First-principles data

Al₂GaV (#139)
functional: phonons alone in PBEsol, at 300 K
mean free path of electrons at 300 K: 32.0 nm

IrLaC₂ (#38)
functional: phonons alone in PBEsol, at 300 K
mean free path of electrons at 300 K: 6.8 nm

Pb₂CdPd₂Rh (#65)
functional: phonons alone in PBEsol, at 300 K
mean free path of electrons at 300 K: 16.5 nm

L21 InAu₂Lu
functional: phonons alone in PBEsol, at 300 K
mean free path of electrons at 300 K: 7.0 nm

TiP-type HfAs
functional: phonons alone in r2SCAN, at 300 K
mean free path of electrons at 300 K: 8.0 nm

GaPtLi₂ (#216)
functional: phonons alone in PBEsol, at 300 K
mean free path of electrons at 300 K: 10.8 nm

Th₂GeP (#166)
functional: phonons alone in PBEsol, at 300 K
mean free path of electrons at 300 K: 8.2 nm

pyrite-type RhSe2 (Pa-3)
functional: phonons alone in PBEsol, at 300 K
mean free path of electrons at 300 K: 2.8 nm

A15 IrNb₃
functional: phonons alone in r2SCAN, at 300 K
mean free path of electrons at 300 K: 5.4 nm

Be₂RhNi (#225)
functional: phonons alone in PBEsol, at 300 K
mean free path of electrons at 300 K: 25.6 nm

TiMgB₄ (#191)
functional: phonons alone in PBEsol, at 300 K
mean free path of electrons at 300 K: 29.8 nm

Li4ZnAl (P3m1)
functional: phonons alone in PBEsol, at 300 K
mean free path of electrons at 300 K: 9.2 nm